{"compound": "Cu (fcc) sigma-3 (111)[1-10] symmetric tilt grain boundary containing Cl", "system": "one solute atom per 0.66 nm²", "method": "DFT-r2SCAN", "remark": "not checked against measurements", "solute segregation energy at the as-cleaved fracture surface, no redistribution to more stable sites, relative to a substitutional site in bulk Cu (negative means attraction to the surface) [eV]": -3.13}